Simulation summary

intermetallic Fe3GaCd2 (space group P4/mmm), with the lattice vectors of Fe3GaAl2 by DFT-PBEsol => theoretical VBM–CBM gap 0.00 eV